Q: What does r2SCAN give for NaSrSb in #62?
A: The conduction-band effective mass is 0.60 m0.